Relaxed structures from a DFT study of an O vacancy near the interface of amorphous ZrO2 on amorphous SiO2

They can include metastable forms and reference structures, such as a clean host or a free molecule. Learned potentials proposed many of the starting structures, and made any amorphous part.

A periodic cell (O149Si35Zr40), relaxed in r2SCAN:
224
Lattice="11 0 0 0 11 0 0 0 24.5741" pbc="T T T"
O 7.014 3.689 0.084
Zr 8.056 7.369 0.129
Si 7.997 2.389 0.201
Zr 3.277 10.785 0.231
O 1.239 3.279 0.536
O 0.81 8.676 0.536
Zr 4.337 7.606 0.903
O 7.067 1.259 0.965
O 9.294 2.821 1.103
Zr 10.644 4.617 1.203
O 6.254 8.023 1.249
O 1.567 0.32 1.278
Zr 10.777 10.345 1.287
O 9.032 8.767 1.403
O 8.728 5.896 1.524
Zr 7.246 10.096 1.509
O 3.958 0.901 1.887
O 3.352 9.261 1.934
O 9.097 0.176 2.095
Zr 2.211 2.149 2.103
O 0.657 5.914 2.327
O 3.469 6.708 2.498
O 4.149 3.4 2.571
Zr 5.634 1.979 2.743
O 7.354 3.074 3.015
O 0.212 9.16 2.992
O 5.813 10.796 2.958
Zr 9.158 1.926 3.159
Zr 7.903 5.048 3.226
Zr 1.676 7.694 3.235
O 9.816 4.169 3.262
O 7.53 9.139 3.329
Zr 9.355 8.311 3.445
O 1.493 3.508 3.462
Zr 3.695 10.479 3.548
Zr 3.994 5.105 3.746
O 5.971 5.535 3.716
O 2.471 1.017 3.936
O 8.122 0.638 4.425
Zr 0.374 5.06 4.407
O 8.357 6.684 4.407
O 10.932 7.173 4.482
O 2.211 6.022 4.649
O 2.723 8.793 4.563
O 5.32 1.699 4.671
Zr 6.671 10.1 4.909
Zr 1.115 2.051 5.069
O 9.989 2.345 5.18
O 4.675 10.199 5.282
O 3.851 3.869 5.395
O 9.241 9.137 5.351
O 7.63 4.419 5.535
O 6.152 8.173 5.531
O 0.274 0.178 5.671
O 4.478 6.282 5.687
Zr 6.543 6.209 5.806
O 1.253 3.94 5.916
Zr 9.21 0.353 6.127
O 10.166 5.353 6.127
Zr 4.134 8.384 6.24
Zr 9.825 7.36 6.318
Zr 4.451 2.19 6.437
O 2.421 1.6 6.715
Zr 9.076 3.642 6.664
Zr 2.768 5.17 6.692
O 7.299 10.647 6.777
O 8.41 1.832 7.246
O 8.052 6.816 7.174
O 0.488 8.085 7.225
Zr 0.906 10.137 7.222
O 2.829 9.707 7.433
O 4.891 0.546 7.646
O 3.182 7.027 7.595
O 5.938 2.869 7.695
O 9.871 10.333 7.825
O 3.434 3.671 8.031
O 5.11 8.744 8.007
O 0.034 3.027 8.127
O 1.258 5.514 8.139
O 5.836 5.753 8.186
Zr 6.788 0.962 8.334
Zr 1.847 2.239 8.643
O 8.805 4.234 8.6
O 0.992 0.396 8.795
Zr 1.658 7.418 8.923
Zr 7.8 6.043 9.084
Zr 4.008 10.355 9.091
Zr 5.117 3.987 9.371
Zr 10.838 4.626 9.364
O 9.81 6.509 9.375
Zr 4.891 7.359 9.447
O 3.386 1.311 9.66
O 6.07 10.447 9.743
O 8.44 1.096 9.759
O 3.177 8.506 9.789
O 0.415 8.919 9.779
Zr 10.144 10.749 9.827
O 6.929 7.603 9.943
O 3.775 5.774 10.054
O 5.987 2.203 10.188
O 6.876 4.63 10.328
O 1.397 3.53 10.432
O 1.07 6.249 10.637
Zr 7.988 2.895 10.706
O 9.058 9.261 10.807
O 9.84 3.739 11.039
Zr 10.409 7.641 11.082
O 10.875 0.926 11.201
O 4.013 3.646 11.187
Zr 7.045 9.361 11.153
O 3.866 10.573 11.445
O 5.099 8.308 11.456
Zr 4.207 1.665 11.582
Zr 2.597 5.065 11.62
Zr 0.237 2.617 12.071
O 8.932 6.616 12.07
O 7.36 10.886 12.343
Si 4.169 9.286 12.372
O 2.367 1.893 12.528
O 7.927 2.413 12.596
O 0.382 7.797 12.771
O 5.482 1.592 13.078
Si 7.043 1.194 13.223
O 1.007 4.342 13.19
O 3.475 5.909 13.2
O 7.253 8.201 13.176
O 2.922 8.674 13.201
Si 8.375 7.037 13.504
O 5.207 9.738 13.575
O 0.298 1.858 13.942
Si 1.84 1.419 14.017
O 2.003 10.851 14.186
Si 0.061 7.579 14.328
Si 6.152 8.671 14.329
O 7.685 5.849 14.351
O 9.632 4.163 14.474
O 9.454 7.772 14.476
Si 0.231 4.561 14.638
Si 4.311 6.045 14.569
O 5.346 7.313 14.607
Si 2.309 9.336 14.561
O 7.455 0.922 14.762
O 5.055 4.615 14.796
O 0.43 6.135 14.914
O 2.765 2.173 15.086
O 0.958 8.659 15.117
Si 8.382 4.763 15.339
O 7.022 9.39 15.49
O 3.39 9.281 15.763
O 7.208 3.796 15.939
Si 7.637 10.856 15.94
O 0.673 3.848 16.02
O 3.469 6.294 15.953
Si 5.591 3.906 16.158
O 4.929 2.452 16.455
O 9.179 10.894 16.459
Si 3.38 2 16.568
O 9.083 5.481 16.605
O 3.102 0.507 17.086
O 0.29 1.407 17.066
O 6.785 0.296 17.235
Si 3.351 9.934 17.24
Si 0.878 2.923 17.322
O 5.065 4.817 17.415
Si 4.22 6.215 17.397
O 2.483 2.909 17.569
O 5.364 7.342 17.617
Si 9.986 0.632 17.662
O 4.75 9.816 17.965
Si 8.931 5.711 18.187
O 2.338 9.097 18.18
Si 6.157 10.388 18.394
O 9.135 1.78 18.464
O 7.649 6.571 18.506
O 3.132 6.521 18.558
O 0.15 3.448 18.678
O 10.223 6.507 18.72
O 7.035 9.065 18.727
Si 6.454 7.551 18.795
O 10.335 10.531 18.799
O 8.699 4.314 18.953
Si 9.677 3.085 19.273
Si 2.591 7.901 19.256
O 5.973 0.276 19.709
O 1.211 7.586 19.966
Si 10.672 7.2 20.1
O 5.878 7.18 20.265
Si 9.864 10.171 20.311
O 3.613 8.415 20.423
O 9.853 8.562 20.444
O 8.394 10.736 20.674
Si 7 0.509 20.915
O 9.664 2.873 20.893
O 7.201 2.095 21.029
O 10.474 6.136 21.315
Si 4.7 7.585 21.298
O 10.901 10.888 21.335
Si 8.353 2.865 21.853
O 3.93 6.291 21.892
O 7.798 4.335 22.223
O 6.285 10.985 22.259
O 5.392 8.501 22.469
Si 0.399 0.328 22.8
O 0.964 1.866 22.788
O 1.055 7.479 22.805
O 2.582 4.111 22.942
O 5.186 4.234 22.871
Si 10.677 6.565 22.869
Si 3.856 5.15 23.059
O 1.683 10.271 23.142
Si 6.111 9.738 23.239
O 8.546 2.066 23.268
O 9.447 7.474 23.337
Si 6.67 4.63 23.363
Si 1.974 2.793 23.681
Si 1.597 8.664 23.726
O 6.755 6.164 23.787
O 10.767 5.34 23.93
O 10.38 0.024 23.99
O 3.189 8.639 24.04
O 7.498 9.362 23.988
O 3.116 1.769 24.213
O 3.89 5.926 24.472
O 5.255 10.239 24.547

A periodic cell (O149Si35Zr40, charge +1, net moment 1 μB), relaxed in r2SCAN:
224
Lattice="11 0 0 0 11 0 0 0 24.5741" pbc="T T T"
O 7.026 3.671 0.103
Zr 8.039 7.389 0.11
Si 8.023 2.382 0.207
Zr 3.243 10.751 0.272
O 1.216 3.314 0.539
O 0.825 8.663 0.514
Zr 4.338 7.588 0.891
O 7.114 1.248 1.003
O 9.316 2.813 1.119
Zr 10.61 4.638 1.181
Zr 10.765 10.295 1.236
O 1.498 0.386 1.33
O 6.239 8.054 1.252
O 9.029 8.777 1.397
O 8.721 5.925 1.525
Zr 7.25 10.095 1.528
O 3.967 0.886 1.902
O 3.343 9.284 1.919
Zr 2.321 2.213 2.044
O 9.164 0.174 2.141
O 0.659 5.879 2.321
O 3.472 6.716 2.496
O 4.11 3.395 2.564
Zr 5.635 1.956 2.762
O 7.32 3.098 3.024
O 0.222 9.14 2.971
O 5.804 10.785 2.966
Zr 9.084 1.943 3.187
Zr 7.893 5.087 3.231
Zr 1.663 7.665 3.237
O 9.766 4.176 3.268
O 7.537 9.14 3.339
O 1.32 3.357 3.404
Zr 9.363 8.318 3.451
Zr 3.666 10.473 3.566
O 5.973 5.564 3.73
Zr 4.019 5.136 3.767
O 2.399 1.011 3.882
O 8.075 0.644 4.44
Zr 0.349 5.021 4.389
O 8.368 6.692 4.423
O 10.934 7.147 4.464
O 2.719 8.774 4.548
O 2.202 5.974 4.617
O 5.277 1.692 4.666
Zr 6.651 10.081 4.924
Zr 1.137 2.011 5.132
O 9.993 2.314 5.176
O 4.653 10.195 5.287
O 3.837 3.856 5.373
O 9.265 9.135 5.351
O 6.135 8.158 5.538
O 7.619 4.422 5.553
O 0.282 0.156 5.702
O 4.46 6.267 5.687
O 1.256 3.92 5.88
Zr 6.537 6.197 5.862
Zr 9.201 0.33 6.133
O 10.165 5.327 6.11
Zr 9.827 7.334 6.31
Zr 4.118 8.379 6.253
Zr 4.457 2.205 6.464
O 2.427 1.61 6.724
Zr 9.07 3.624 6.679
Zr 2.759 5.159 6.693
O 7.289 10.63 6.78
O 8.405 1.815 7.244
O 8.062 6.826 7.184
O 0.484 8.053 7.217
Zr 0.877 10.098 7.269
O 2.814 9.709 7.436
O 4.888 0.549 7.647
O 3.167 7.018 7.586
O 5.947 2.874 7.698
O 9.843 10.334 7.839
O 3.439 3.667 8.019
O 5.099 8.74 8.007
O 0.031 3.026 8.102
O 1.257 5.494 8.13
O 5.852 5.761 8.161
Zr 6.784 0.955 8.347
O 8.799 4.231 8.598
Zr 1.836 2.234 8.681
O 0.973 0.404 8.806
Zr 1.658 7.397 8.932
Zr 7.81 6.053 9.1
Zr 4.008 10.349 9.1
Zr 5.117 3.99 9.381
Zr 10.832 4.616 9.365
O 9.82 6.502 9.369
Zr 4.893 7.358 9.458
O 3.386 1.305 9.659
O 0.415 8.917 9.743
O 6.068 10.444 9.743
O 8.438 1.107 9.763
O 3.176 8.497 9.787
Zr 10.123 10.765 9.845
O 6.93 7.611 9.939
O 3.781 5.767 10.044
O 5.985 2.206 10.186
O 6.869 4.642 10.328
O 1.388 3.515 10.424
O 1.074 6.239 10.637
Zr 7.978 2.903 10.718
O 9.059 9.263 10.812
O 9.836 3.738 11.036
Zr 10.413 7.649 11.079
O 10.872 0.928 11.215
O 4.008 3.642 11.182
Zr 7.044 9.361 11.171
O 3.865 10.566 11.442
O 5.097 8.304 11.452
Zr 4.198 1.659 11.594
Zr 2.598 5.06 11.636
Zr 0.225 2.618 12.093
O 8.936 6.62 12.052
O 7.369 10.901 12.33
Si 4.171 9.281 12.376
O 2.36 1.898 12.528
O 7.923 2.426 12.604
O 0.386 7.815 12.759
O 5.481 1.591 13.075
Si 7.044 1.199 13.226
O 1.023 4.345 13.183
O 3.488 5.911 13.192
O 7.259 8.2 13.169
O 2.931 8.67 13.209
Si 8.382 7.033 13.493
O 5.224 9.737 13.562
Si 1.847 1.421 14.025
O 0.301 1.857 13.954
O 2.025 10.854 14.179
O 7.696 5.841 14.333
Si 0.068 7.592 14.321
Si 6.163 8.67 14.331
O 9.65 4.166 14.457
O 9.459 7.772 14.462
Si 0.245 4.573 14.637
Si 4.322 6.045 14.569
O 5.356 7.313 14.604
Si 2.319 9.341 14.568
O 7.457 0.921 14.758
O 5.062 4.613 14.788
O 0.447 6.147 14.896
O 2.774 2.183 15.085
O 0.959 8.673 15.111
Si 8.393 4.755 15.325
O 7.037 9.39 15.485
O 3.4 9.283 15.768
O 7.218 3.791 15.922
O 3.474 6.294 15.947
Si 7.649 10.858 15.938
O 0.69 3.866 16.017
Si 5.602 3.906 16.152
O 4.938 2.454 16.454
O 9.191 10.909 16.451
Si 3.388 2.004 16.569
O 9.095 5.469 16.592
O 3.097 0.51 17.08
O 0.298 1.427 17.058
O 6.796 0.297 17.23
Si 3.357 9.94 17.245
Si 0.891 2.94 17.321
O 5.084 4.827 17.404
Si 4.223 6.216 17.393
O 2.495 2.919 17.569
O 5.349 7.359 17.622
Si 9.997 0.65 17.654
O 4.753 9.837 17.977
Si 8.931 5.717 18.17
O 2.348 9.092 18.181
Si 6.167 10.397 18.394
O 9.148 1.792 18.468
O 7.64 6.572 18.468
O 3.131 6.509 18.554
O 0.161 3.465 18.677
O 10.217 6.528 18.696
O 7.038 9.07 18.731
Si 6.456 7.557 18.787
O 10.351 10.543 18.785
O 8.709 4.329 18.958
Si 9.689 3.101 19.272
Si 2.595 7.891 19.251
O 5.998 0.297 19.703
O 1.214 7.579 19.962
Si 10.669 7.211 20.077
O 5.895 7.179 20.265
Si 9.883 10.183 20.294
O 3.615 8.4 20.425
O 9.862 8.576 20.434
O 8.424 10.762 20.676
Si 7.024 0.527 20.906
O 9.682 2.89 20.897
O 7.217 2.113 21.04
O 10.449 6.147 21.294
Si 4.715 7.582 21.293
O 10.939 10.887 21.316
Si 8.373 2.876 21.858
O 3.957 6.285 21.903
O 6.305 10.998 22.247
O 7.818 4.343 22.252
O 5.399 8.505 22.47
Si 0.414 0.324 22.782
O 0.992 1.856 22.8
Si 10.654 6.576 22.842
O 1.043 7.478 22.78
O 2.591 4.106 22.942
O 5.197 4.214 22.889
Si 3.871 5.139 23.058
Si 6.095 9.762 23.228
O 1.702 10.273 23.155
O 8.571 2.071 23.276
O 9.436 7.495 23.329
Si 6.678 4.616 23.382
Si 1.964 2.812 23.698
Si 1.607 8.649 23.697
O 6.743 6.149 23.823
O 10.74 5.357 23.915
O 10.381 0.003 23.958
O 3.191 8.616 24.037
O 7.471 9.387 24.01
O 3.087 1.821 24.346
O 3.894 5.905 24.481
O 5.206 10.288 24.506

A periodic cell (O149Si35Zr40, charge +2), relaxed in r2SCAN:
224
Lattice="11 0 0 0 11 0 0 0 24.5741" pbc="T T T"
O 7.006 3.251 0.029
Si 8.261 2.217 0.169
Zr 8.075 7.423 0.161
Zr 3.332 10.747 0.228
O 1.427 3.268 0.458
O 0.967 8.708 0.58
Zr 4.28 7.514 0.897
O 7.729 0.981 1.128
O 9.44 2.913 1.071
Zr 10.894 4.464 1.176
O 6.175 8.03 1.161
O 1.675 0.368 1.292
Zr 10.832 10.333 1.3
O 8.968 9.198 1.405
Zr 6.995 9.992 1.478
O 4.065 0.932 1.89
O 3.51 9.303 1.876
Zr 2.414 2.19 2.031
O 8.686 6.524 1.966
O 0.736 5.809 2.333
O 3.396 6.696 2.504
O 10.398 0.77 2.643
O 4.077 3.412 2.648
Zr 5.635 1.995 2.922
O 7.276 3.168 2.925
O 0.127 9.034 2.946
O 5.789 10.823 3.018
Zr 9.113 2.087 3.194
O 9.692 4.25 3.213
O 1.083 3.2 3.25
Zr 7.831 5.182 3.347
Zr 1.565 7.613 3.264
Zr 9.239 8.211 3.329
O 7.383 9.007 3.259
Zr 3.654 10.443 3.542
O 5.916 5.618 3.749
Zr 3.983 5.177 3.823
O 2.435 1.034 3.876
O 8.071 0.637 4.261
Zr 0.289 4.966 4.401
O 10.82 7.072 4.404
O 2.68 8.775 4.497
O 8.264 6.715 4.612
O 2.123 5.96 4.656
O 5.295 1.753 4.777
Zr 6.643 9.999 4.891
Zr 1.126 1.941 5.127
O 9.981 2.348 5.14
O 9.138 9.128 5.268
O 4.644 10.171 5.256
O 3.796 3.865 5.397
O 7.576 4.417 5.543
O 6.081 8.131 5.59
O 0.253 0.134 5.688
O 4.396 6.27 5.708
O 1.238 3.858 5.813
Zr 9.159 0.308 6.026
Zr 6.488 6.187 5.979
O 10.127 5.304 6.105
Zr 9.724 7.34 6.256
Zr 4.062 8.389 6.262
Zr 4.399 2.235 6.542
O 2.368 1.61 6.733
Zr 9.034 3.618 6.721
Zr 2.704 5.159 6.712
O 7.246 10.647 6.704
O 8.369 1.789 7.161
O 0.416 8.033 7.158
O 8.035 6.824 7.255
Zr 0.802 10.068 7.283
O 2.753 9.711 7.432
O 4.845 0.539 7.637
O 3.11 7.017 7.589
O 5.922 2.873 7.738
O 9.763 10.348 7.779
O 3.393 3.659 8.033
O 5.042 8.735 8.011
O 10.967 3.044 8.078
O 1.201 5.481 8.123
O 5.821 5.759 8.163
Zr 6.751 0.937 8.311
O 8.732 4.218 8.619
Zr 1.764 2.222 8.703
O 0.884 0.411 8.794
Zr 1.593 7.395 8.913
Zr 3.966 10.341 9.106
Zr 7.779 6.06 9.165
Zr 5.067 3.991 9.421
Zr 10.78 4.609 9.385
O 9.781 6.482 9.413
Zr 4.835 7.356 9.473
O 8.382 1.125 9.714
O 3.325 1.29 9.651
O 0.352 8.926 9.668
O 6.032 10.445 9.723
O 3.115 8.49 9.783
Zr 10.039 10.781 9.807
O 6.872 7.619 9.948
O 3.756 5.747 10.042
O 5.925 2.202 10.214
O 1.331 3.501 10.411
O 6.813 4.646 10.361
O 1.044 6.255 10.636
Zr 7.921 2.901 10.719
O 9.007 9.265 10.784
O 9.788 3.723 11.038
Zr 10.387 7.68 11.085
O 10.79 0.919 11.194
O 3.946 3.629 11.193
Zr 6.994 9.369 11.178
O 5.048 8.3 11.449
O 3.828 10.558 11.439
Zr 4.164 1.647 11.601
Zr 2.546 5.056 11.648
Zr 0.175 2.59 12.1
O 8.939 6.635 12.074
O 7.344 10.935 12.285
Si 4.139 9.281 12.386
O 2.309 1.874 12.514
O 7.877 2.448 12.606
O 0.36 7.911 12.752
O 5.442 1.584 13.085
O 0.993 4.339 13.142
Si 7.012 1.207 13.218
O 3.451 5.912 13.177
O 7.246 8.211 13.159
O 2.925 8.667 13.248
Si 8.38 7.062 13.514
O 5.223 9.748 13.539
Si 1.821 1.414 14.026
O 0.27 1.839 13.954
O 2.015 10.852 14.2
Si 0.057 7.637 14.313
Si 6.144 8.672 14.322
O 9.626 4.178 14.423
O 7.698 5.884 14.375
Si 4.295 6.051 14.55
O 9.452 7.822 14.47
Si 0.218 4.591 14.596
O 5.326 7.32 14.57
Si 2.323 9.346 14.61
O 7.467 0.903 14.729
O 5.046 4.627 14.769
O 0.426 6.167 14.824
O 2.759 2.191 15.065
O 0.965 8.67 15.145
Si 8.392 4.763 15.331
O 7.019 9.38 15.478
O 3.411 9.302 15.806
O 7.203 3.81 15.915
O 3.443 6.309 15.922
Si 7.624 10.853 15.925
O 0.688 3.879 15.957
Si 5.586 3.933 16.141
O 4.912 2.488 16.451
O 9.151 10.896 16.48
Si 3.366 2.027 16.557
O 9.143 5.418 16.605
O 0.263 1.449 17.03
O 3.074 0.535 17.076
O 6.713 0.318 17.165
Si 0.861 2.965 17.272
Si 3.334 9.97 17.283
O 5.08 4.874 17.383
Si 4.203 6.252 17.364
O 2.46 2.943 17.544
O 5.312 7.42 17.571
Si 9.98 0.659 17.652
O 4.696 9.892 18.085
Si 8.911 5.718 18.17
O 2.307 9.111 18.196
O 7.624 6.617 18.341
Si 6.144 10.451 18.381
O 9.121 1.804 18.454
O 3.116 6.531 18.533
O 0.109 3.525 18.597
Si 6.45 7.603 18.708
O 7.026 9.12 18.685
O 10.18 6.51 18.761
O 10.373 10.57 18.793
O 8.649 4.345 18.983
Si 9.667 3.126 19.23
Si 2.572 7.898 19.248
O 6.063 0.399 19.664
O 1.21 7.558 19.988
Si 10.663 7.203 20.123
O 5.915 7.207 20.193
Si 9.909 10.186 20.295
O 3.603 8.394 20.42
O 9.869 8.58 20.457
O 8.454 10.773 20.669
O 9.761 2.895 20.849
Si 7.068 0.555 20.889
O 7.287 2.126 21.119
Si 4.735 7.573 21.23
O 10.954 10.866 21.342
O 10.463 6.164 21.372
O 4.026 6.249 21.839
Si 8.514 2.842 21.873
O 6.321 10.966 22.192
O 7.982 4.286 22.374
O 5.417 8.466 22.433
Si 0.475 0.305 22.787
O 1.087 1.824 22.759
O 2.724 4.047 22.834
O 5.333 4.245 22.876
Si 10.735 6.542 22.917
O 1.126 7.429 22.863
Si 3.97 5.112 22.99
O 1.759 10.244 23.135
O 8.827 1.978 23.237
Si 6.138 9.722 23.157
Si 6.804 4.437 23.485
O 9.56 7.468 23.491
Si 2.138 2.743 23.589
Si 1.679 8.649 23.723
O 7.49 9.283 23.922
O 10.489 0.026 24.017
O 10.82 5.3 23.979
O 3.278 8.616 24.015
O 3.259 1.753 24.208
O 7 5.871 24.179
O 3.924 5.859 24.425
O 5.344 10.335 24.486

A periodic cell (O149Si35Zr40, charge +2), relaxed in HSE06:
224
Lattice="11 0 0 0 11 0 0 0 24.5741" pbc="T T T"
O 7.039 3.251 0.033
Si 8.287 2.214 0.17
Zr 8.073 7.424 0.184
Zr 3.348 10.746 0.255
O 1.44 3.256 0.478
O 0.989 8.73 0.583
Zr 4.289 7.521 0.919
O 7.759 0.968 1.11
O 9.459 2.908 1.081
Zr 10.913 4.45 1.175
O 6.175 8.041 1.167
O 1.691 0.356 1.32
Zr 10.841 10.322 1.302
O 8.966 9.198 1.411
Zr 7.001 10.003 1.476
O 4.071 0.941 1.919
O 3.563 9.325 1.88
O 8.66 6.532 1.996
Zr 2.416 2.174 2.051
O 0.75 5.778 2.346
O 3.4 6.704 2.52
O 10.383 0.749 2.636
O 4.065 3.414 2.683
O 7.284 3.146 2.947
O 0.123 8.996 2.929
Zr 5.621 2.01 2.961
O 5.811 10.851 3.026
Zr 9.124 2.073 3.194
O 9.696 4.241 3.213
O 1.075 3.169 3.258
Zr 1.56 7.594 3.29
Zr 9.232 8.208 3.328
O 7.394 9.032 3.259
Zr 7.844 5.165 3.377
Zr 3.663 10.447 3.546
Zr 3.996 5.189 3.84
O 5.929 5.598 3.764
O 2.436 1.026 3.892
O 8.094 0.631 4.277
Zr 0.303 4.945 4.388
O 10.821 7.05 4.392
O 2.684 8.777 4.478
O 8.26 6.721 4.614
O 2.127 5.952 4.663
O 5.277 1.756 4.8
Zr 6.655 10.003 4.887
Zr 1.133 1.934 5.137
O 9.994 2.34 5.135
O 4.658 10.149 5.235
O 9.163 9.112 5.266
O 3.825 3.893 5.422
O 7.595 4.432 5.544
O 6.093 8.139 5.6
O 0.261 0.145 5.722
O 4.406 6.292 5.701
O 1.259 3.852 5.795
Zr 9.166 0.314 6.033
Zr 6.5 6.207 5.974
O 10.14 5.289 6.074
Zr 9.736 7.324 6.231
Zr 4.069 8.392 6.258
Zr 4.398 2.254 6.561
O 2.38 1.633 6.739
Zr 9.049 3.621 6.707
Zr 2.706 5.162 6.71
O 7.262 10.657 6.69
O 8.375 1.8 7.149
O 8.06 6.808 7.245
O 0.405 8.032 7.152
Zr 0.79 10.058 7.303
O 2.745 9.708 7.428
O 4.858 0.544 7.629
O 3.105 7.015 7.568
O 5.921 2.869 7.746
O 9.765 10.359 7.782
O 3.402 3.67 8.037
O 5.034 8.729 8
O 10.994 3.055 8.078
O 1.206 5.492 8.115
O 5.836 5.768 8.158
Zr 6.757 0.937 8.295
O 8.766 4.238 8.585
Zr 1.771 2.217 8.696
O 0.875 0.421 8.785
Zr 1.605 7.4 8.896
Zr 7.79 6.051 9.144
Zr 3.983 10.335 9.085
Zr 5.085 3.993 9.417
Zr 10.794 4.61 9.378
O 9.782 6.465 9.438
Zr 4.851 7.357 9.466
O 3.324 1.271 9.635
O 0.362 8.923 9.643
O 8.381 1.123 9.697
O 6.05 10.436 9.69
O 3.134 8.482 9.761
Zr 10.042 10.79 9.8
O 6.88 7.604 9.934
O 3.798 5.748 10.048
O 5.928 2.204 10.206
O 6.843 4.625 10.327
O 1.342 3.508 10.399
O 1.07 6.265 10.616
Zr 7.929 2.882 10.714
O 9.023 9.267 10.76
O 9.799 3.691 11.008
Zr 10.399 7.684 11.068
Zr 7.012 9.361 11.142
O 10.786 0.926 11.177
O 3.944 3.621 11.164
O 5.07 8.319 11.427
O 3.853 10.562 11.416
Zr 4.172 1.645 11.575
Zr 2.564 5.06 11.624
Zr 0.203 2.588 12.072
O 8.965 6.653 12.071
O 7.333 10.916 12.255
Si 4.159 9.292 12.371
O 2.326 1.87 12.5
O 7.868 2.424 12.582
O 0.368 7.916 12.727
O 5.441 1.566 13.054
O 0.988 4.338 13.116
O 7.258 8.215 13.135
Si 7.006 1.183 13.195
O 3.46 5.897 13.159
O 2.944 8.683 13.233
Si 8.399 7.078 13.503
O 5.232 9.746 13.534
O 0.283 1.85 13.92
Si 1.827 1.413 14.008
O 2 10.85 14.178
Si 0.07 7.64 14.287
Si 6.158 8.667 14.299
O 9.624 4.185 14.429
O 7.721 5.905 14.368
Si 4.305 6.051 14.529
O 5.337 7.317 14.539
O 9.469 7.843 14.452
Si 0.218 4.59 14.574
Si 2.333 9.355 14.595
O 7.469 0.878 14.701
O 5.051 4.629 14.756
O 0.423 6.165 14.791
O 2.761 2.172 15.059
O 0.984 8.659 15.122
Si 8.397 4.783 15.332
O 7.035 9.365 15.456
O 3.404 9.329 15.804
O 7.204 3.831 15.906
O 0.694 3.883 15.935
O 3.463 6.32 15.901
Si 7.628 10.839 15.907
Si 5.587 3.94 16.13
O 4.906 2.5 16.441
O 9.148 10.898 16.479
Si 3.364 2.029 16.553
O 9.138 5.438 16.609
O 0.254 1.459 17.013
O 6.704 0.298 17.136
O 3.078 0.545 17.093
Si 0.856 2.971 17.252
Si 4.209 6.256 17.348
Si 3.333 9.979 17.286
O 5.08 4.879 17.368
O 2.452 2.948 17.528
Si 9.981 0.666 17.644
O 5.315 7.418 17.577
O 4.694 9.9 18.091
Si 8.909 5.723 18.175
O 2.316 9.109 18.197
O 9.123 1.808 18.443
O 7.624 6.619 18.353
Si 6.148 10.45 18.369
O 3.115 6.53 18.508
O 0.104 3.529 18.577
Si 6.45 7.603 18.713
O 7.021 9.119 18.681
O 10.17 6.507 18.788
O 10.389 10.592 18.792
O 8.647 4.343 18.97
Si 9.667 3.129 19.217
Si 2.578 7.888 19.238
O 6.099 0.408 19.644
O 1.22 7.536 19.977
Si 10.674 7.207 20.136
O 5.923 7.211 20.2
Si 9.938 10.202 20.296
O 3.606 8.368 20.416
O 9.905 8.598 20.457
O 8.482 10.777 20.67
O 9.758 2.899 20.834
Si 7.088 0.543 20.883
O 7.297 2.109 21.14
Si 4.74 7.564 21.234
O 10.982 10.876 21.349
O 10.47 6.19 21.4
O 4.047 6.236 21.847
Si 8.525 2.839 21.872
O 6.334 10.932 22.167
O 7.99 4.28 22.369
O 5.409 8.462 22.438
Si 0.511 0.307 22.791
O 1.124 1.825 22.768
O 2.755 4.044 22.873
O 5.355 4.247 22.903
Si 10.749 6.555 22.945
O 1.135 7.446 22.881
Si 3.997 5.116 23.012
O 1.796 10.25 23.14
O 8.859 1.991 23.239
Si 6.138 9.713 23.157
Si 6.831 4.436 23.494
O 9.572 7.458 23.543
Si 2.163 2.739 23.613
Si 1.7 8.662 23.731
O 7.482 9.268 23.934
O 10.533 0.024 24.025
O 10.851 5.309 24.001
O 3.292 8.622 24.045
O 3.268 1.747 24.249
O 7.037 5.866 24.187
O 3.957 5.88 24.435
O 5.354 10.351 24.477
